We ran HSE06 on r2SCAN geometries on an O atom (bonded to 1 Ga and 2 Zn; 2.95 Å from the defect) at interstitial H (charge -1; as H on metal; nearest metals Ga at 1.5 Å, Ga at 3.3 Å, Zn at 3.3 Å, Ga at 3.3 Å and Ga at 3.4 Å) in gallium zinc oxide (amorphous, 2 Ga per 1 Zn) (remark: such values missed their lab check; a learned potential made the glass; usually not the lowest form at this charge; includes a lasting rearrangement of the glass) and found that its quadrupole coupling C_Q of ¹⁷O is 4.57 MHz.
When CH3 adsorbed on Ru(10-15) precovered with 1.2 chd per nm² (1.69 nm² cell, chd: 1,3-cyclohexadiene) is calculated with rev-vdW-DF2 (remark: this method missed its lab check on clean surfaces; the clean surface's cell may differ in width), the change in adsorption energy from the clean surface (positive if weaker) is 0.17 eV.
We ran r2SCAN + one-dimensional multiphonon theory with HSE06 coupling on antisite Zn on the Ga sublattice neighboring O-site N in InGaZnO4 [P2/m] (with its cations ordered, on the O site with 2 Ga + 2 Zn neighbours at a mean 2.03 Å, net spin 1 μB at charge -1 and 0 μB at charge -2) (remark: the pair isn't bound at some charges; other routes probably dominate; such values missed their lab check badly, and real capture can be far faster) and found that its direct multiphonon capture cross-section at 300 K (hole capture at charge -2) is 2.9e-17 cm².
When Si on Hf's site next to a vacancy of O in HfO2 [Pca21] (charge -3, spin 1/2, on the O site with 3 Hf at a mean 2.10 Å, about C1 symmetry, nucleus: O with 4 Hf at 2.14 to 2.23 Å, 3.47 Å from the atom with the most spin) is calculated with DFT-HSE06 (remark: the electron may be partly the host's own), the principal ¹⁷O hyperfine value (smallest in size) is -8.72 MHz, the principal ¹⁷O hyperfine value (middle in size) is -9.03 MHz, the principal ¹⁷O hyperfine value (largest in size) is -24.5 MHz and the core-polarization part of the isotropic ¹⁷O hyperfine coupling is 3.26 MHz.
We ran DFT-r2SCAN on Zn2SnO4 (P4122):In_Zn 6.25%, 1.5×10²¹ cm⁻³ (periodic array of neutral dopants, site beside 6 O, at the undoped r2SCAN lattice, site symmetry 2) (remark: the same calculation in HSE06 missed its lab check; another form is close in energy, and other methods may prefer it) and found that its change from spin-orbit coupling in the optical effective mass (undoped host with as many electrons in rigid bands) is 0.0 %.
We ran LC-ωPBE-D3(BJ)/SMD//B3LYP-D4 on the aqueous cleavage of the B-O bond of B(OH)F-OSi(OH)3 (a cluster model of borosilicate glass) by H3PO4 (3 further explicit waters, etchant at 1 mol/L, associative path) (remark: this method missed its lab check) and found that its Gibbs energy of the reactant complex relative to the separated reactants (25 °C) is 12.8 kJ/mol and its Gibbs energy of the second intermediate relative to the separated reactants (adduct, 25 °C) is 20.2 kJ/mol.
We ran r2SCAN+rVV10 on a gain peak (mostly the symmetric C-H stretch of CH2 bonded to two C) in the infrared difference spectrum (after less before, reacting groups only, field normal to the surface, 20 cm-1 line width) of the step N-H* + Ru(EtCp)(dmpd) → N-Ru(EtCp)* + Hdmpd (dmpd = 2,4-dimethylpentadienyl) on β-Si3N4(0001) surface terminated with 6.0 NH2 and 6.0 NH per nm² (1.5 nm² cell) (remark: such values missed their lab check in r2SCAN+rVV10; the product may have lower forms) and found that its harmonic wavenumber is 2978 cm-1.
We ran DFT-r2SCAN on H at a vacancy trap on the N sublattice of Nb4N3 [I4/mmm] (the lowest of the inequivalent N sites, H next to 6 Nb) and found that its vibrational energy ħω of H in the fixed host (lowest of three modes) is 106 meV, its vibrational energy ħω of H in the fixed host (middle of three modes) is 106 meV and its vibrational energy ħω of H in the fixed host (highest of three modes) is 145 meV.
When Re on Zn's site in MgZnO2 [Pmc21] (an ordered alloy) is calculated with DFT-HSE06, the distance from the Re atom to its nearest neighbour, O (charge +4) is 1.77 Å, the displacement of the Re atom from the lattice site (charge +4) is 0.27 Å, the distance from the Re atom to its nearest neighbour, O (charge +3) is 1.84 Å, the displacement of the Re atom from the lattice site (charge +3) is 0.30 Å, the distance from the Re atom to its nearest neighbour, O (charge +2) is 1.89 Å and the displacement of the Re atom from the lattice site (charge +2) is 0.36 Å.
We ran r2SCAN+rVV10//rev-vdW-DF2 on the surface reaction Mo((CH3)3CN)2(N(CH3)2)2* -> Mo((CH3)3CN)(N(CH3)2)2* + (CH3)3CN* on CH3/Mo(321) at 5.4 CH3 per nm² (1.67 nm² cell) (remark: the same calculation in rev-vdW-DF2 missed its lab check on clean surfaces' barriers; the layer rearranges into a higher form than its reference, and a lower one may exist; an adsorbed state may be short-lived; the barrier may be far too high, as the path may not begin at the reactant's lowest pose; the search may have missed a lower arrangement of the layer; no saddle was found on the path) and found that its energy of the proposed path's top above the adsorbed reactant is 0.58 eV.
We ran DFT-HSE06 on Ge-site Y neighboring O-site N in α-quartz GeO2 (charge +1, spin 1/2, about C1 symmetry, nucleus: O with 1 N at 1.33 Å and 1 Ge at 1.84 Å, 1.33 Å from the atom with the most spin) (remark: a lower, rearranged state exists) and found that its principal ¹⁷O hyperfine value (smallest in size) is 16.7 MHz, its principal ¹⁷O hyperfine value (middle in size) is 20.5 MHz, its principal ¹⁷O hyperfine value (largest in size) is -129 MHz and its core-polarization part of the isotropic ¹⁷O hyperfine coupling is 40.3 MHz.
When the reaction Rh(acac)(cod)* → Rh(cod)* + acac* on Rh(211) precovered with 7.3 CO per nm² (1.78 nm² cell, acac: acetylacetonate, cod: 1,5-cyclooctadiene) is calculated with RPBE//rev-vdW-DF2 (remark: no saddle, and the path may rise further), the energy of the proposed path's top relative to the gas-phase reactant is 2.63 eV.
When 2H-phase MoTe2 (P63/mmc) with 1% As-for-Te substitution (dopant concentration 2.6×10²⁰ cm⁻³) (bulk layered crystal, periodic array of neutral dopants, at the undoped r2SCAN+rVV10 lattice, no spin-orbit coupling) is calculated with TASK on r2SCAN+rVV10 geometries (remark: not checked against measurements), the magnetic moment per dopant is 0.15 μB, the magnetic moment on As is 0.01 μB and the magnetic moment on As's neighbors is 0.05 μB.
We ran rev-vdW-DF2 on the band of the rock of CH3 bonded to Si (the highest in wavenumber of 3 such; 3 modes per cell) at the reacting site before the step O-SiMe3* + [AlMe2(OiPr)]2 → O-Al2Me3(OiPr)2* + SiMe4 (earlier: SiMe3(NMe2) binds at O-H and loses NMe2 as HNMe2) on (101) surface of α-cristobalite SiO2 with 4.9 Q³ silanols/nm² (1.6 nm² cell) (remark: not checked against measurements) and found that its infrared intensity (per cell, field normal to the surface) is 20 km/mol.
We ran r2SCAN+rVV10 on the reaction Si-C + CH3OH → Si-OCH3 + H-C of one molecule with one Si-C bond in amorphous silicon oxycarbide with 9% C and no H (modelled as Si42C10O64) (at one 1.92 Å bond picked as typical, with the attacked Si bonded to 2 O and 2 C, and the leaving C to 4 Si at angles of 100°, 110° and 113° to the bond, in the product) (remark: the glass is a bond-switching model) and found that its Bader charge of the attacked Si is 3.09 e, its Bader charge of the leaving C is -1.98 e, its Bader charge of the molecule's O is -1.38 e and its Bader charge of the transferred H is 0.06 e.
We ran RPBE on r2SCAN geometries on Ni hopping between interstitial positions in Ta5N6 [P6_3/mcm] (remark: not checked against measurements; may be a little too low, as the path may rely on the cell's periodic images) and found that its migration barrier (within the (001) plane) is 3.00 eV, its upper bound on the migration barrier (in all three dimensions) is 6.43 eV and its solution energy at the highest saddle (against bulk Ni) is 5.60 eV.
When monoclinic (P21/c) Hf0.5Zr0.5O2 with Al on 3.12% of the cation sites and P on 3.12% of the cation sites (stress-free, one quasi-random Hf15Zr15AlPO64 cell) is calculated with DFT-PBEsol (remark: not checked against measurements), the shortest edge of the pseudocubic cell is 5.124 Å, the middle edge of the pseudocubic cell is 5.135 Å and the longest edge of the pseudocubic cell is 5.328 Å.
We ran PBEsol ΔSCF on r2SCAN+rVV10 geometries on a surface Al atom (bonded to 3 N, and to As of the adsorbate; level with the adsorbate-free surface's top heavy atom; one of 2 alike) beside reacted AsH3 (split into AsH2 (on Al) and H (on N)) on AlN(10-10) (clean surface) (coverage 1.08 per nm²) (remark: its lab check passed, but had no case like this; its calibration, in a metal, may not carry over; other products may be lower) and found that its core-level Al 2p3/2 binding energy (from the vacuum level of the adsorbate-free surface, calibrated to one measured line) is 77.70 eV.
When a 5-atom Ti cluster on monolayer MoTe2 (lowest flat-lying form) is calculated with r2SCAN+rVV10 (remark: the flat form isn't level), the shortest Ti-Ti distance within the cluster is 2.36 Å, the shortest distance to a surface Te atom is 2.66 Å, the net Bader charge on the cluster is 2.53 e, the net Hirshfeld spin moment on the cluster is 4.7 μB and the adhesion energy against the free cluster frozen in this shape (positive if bound) is 5.92 eV.
We ran harmonic transition-state theory on rev-vdW-DF2 on the reaction Ir(MeCp)(cod)* → Ir(cod)* + (MeCp)* on Ir(211) (cod: 1,5-cyclooctadiene) (remark: this method missed its lab check on barriers; an adsorbate's ring lies on the surface, and has nearly left its metal) and found that its log10 of the forward rate constant in s⁻¹ (200 °C) is 10.1, its log10 of the forward rate constant in s⁻¹ (300 °C) is 10.6 and its log10 of the forward rate constant in s⁻¹ (400 °C) is 11.0.
We ran ωB97M-V//r2SCAN+rVV10 on the reaction Ni(CO)4 → Ni(CO)3* + CO (neutral ligand's displacement) on α-Al2O3(0001), hydroxylated, 15.3 bridging OH groups/nm² (1.37 nm² cell) (remark: not checked against measurements) and found that its adsorption energy before reaction (negative if bound) is -0.50 eV, its reaction energy (from the separated reactants to the separated products) is 0.17 eV, its reaction energy (from the separated reactants to the adsorbed products, before desorption) is 0.10 eV and its desorption energy of the gaseous product is 0.07 eV.
When oxygen-deficient Sr-doped rutile TiO2 (1 Ti-site Sr and 1 O vacancy in 12 f.u.) (lowest arrangement found, stress-free, space group P1) is calculated with DFT (LDA) (remark: not checked against measurements; the rutile cell is probably only metastable; the rutile cell is partly reconstructed; the rutile cell can't hold a distortion that may lower it), the theoretical band gap is 2.25 eV.
When the reaction Si-N + H2 → Si-H + H-N of one molecule with one Si-N bond in amorphous Hf2Si2O5N2 (mean over 3 typical bonds) is calculated with r2SCAN+rVV10 (remark: barely checked against measurements; a learned potential made the glass; probably about 0.2 eV too low, to judge by coupled cluster on molecules; the search is unsure in glasses with a metal; many such bonds gave no path; at some sites the attacked bond doesn't fully break; at some sites a higher saddle may lie on the way), the transition-state energy (relative to the free gas and the empty glass) is 2.65 eV and the activation barrier (from the molecule's lowest state beside the bond) is 2.52 eV.
When diffusion of the Al self-interstitial along the coincidence interface of NiAl(110) with N-terminated wurtzite AlN(000-1) (matched at 8:11 surface cells, rotated by 12.4°, AlN strained by 3.7% and -2.7%) is calculated with DFT-PBEsol (remark: the same calculation in r2SCAN missed its lab check; an idealized interface; the defect's lowest form includes an antisite, and might come apart), the segregation energy from the same defect in bulk NiAl (negative if bound) is -5.19 eV.